Simulation summary

Task: estimate the HSE06 result for the (110) surface of ZrPdAg (space group I4mm) (12.3 Å film).
Answer: density of states within about 0.2 eV of the Fermi level 0.461 states/eV per atom

Q: What does MS-B86bl give for the S_i^× defect in Zr3NbS8 (space group R-3m) (24-atom cell, from the pure elements) (remark: doubtful: it includes the strain energy of another functional's geometry)?
A: The defect formation energy is 1.3 eV.

Q: What does MS-PBEl give for HfTi2Ir2PdZnIn2 (space group Amm2)?
A: The energy of formation is -0.6 eV per atom.

Q: What does HSE06 give for AgCu2AsS4 (space group Pmn21)?
A: The volume is 20 Å³ per atom.

Task: estimate the r2SCAN result for the (110) surface of TiIr2In (space group P4/mmm) (10.5 Å film).
Answer: surface energy 1.9 J/m²

Q: What does r2SCAN give for a neutral Ti vacancy (site 3 of 3) in SrTi2O5 (space group C2) (48-atom cell, from the pure elements) (remark: doubtful: the cell isn't fully relaxed)?
A: The defect formation energy is 14.6 eV.

Q: What does optB88-vdW give for TaPd2Cu (space group I4/mmm)?
A: The density of states within about 0.4 eV of the Fermi level is 0.545 states/eV per atom.

Q: What does PBEsol give for the Pb_In defect (site 2 of 2) in Mg12RhIn3 (space group P4/mmm) (1 in 6)?
A: The density of states within about 0.4 eV of the Fermi level is 0.427 states/eV per atom.